Computed values

Calculations on monoclinic BiSe2 in C2/m, #12 with HSE06+D3 yield a mean distance from Se to its nearest neighbour of 2.526 Å.
Calculations on Rb2CaZn2SeS3 in Cm with DFT-HSE06 yield a mean distance from Se to its nearest neighbour of 2.520 Å and a mean distance from S to its nearest neighbour of 2.333 Å.
With r²SCAN+D3(BJ), we obtain for monoclinic ordered BaTe0.75Se0.25S in Cm, #8 a mean distance from Se to its nearest neighbour of 2.262 Å and a mean distance from Te to its nearest neighbour of 2.509 Å.
With DFT-HSE06, we obtain for monoclinic ordered CuCNTe0.25Se0.25S0.5 in Cm, #8 a mean distance from Se to its nearest neighbour of 1.819 Å and a mean distance from Te to its nearest neighbour of 2.032 Å.
With r²SCAN+rVV10, we obtain for orthorhombic Sn2SeSC2N2F2 in Pmn21, #31 a mean distance from Se to its nearest neighbour of 1.776 Å.
Calculations on monoclinic Cs4CrSe3S in Cm, #8 with DFT-HSE06 yield a mean distance from Se to its nearest neighbour of 2.348 Å and a mean distance from S to its nearest neighbour of 2.177 Å.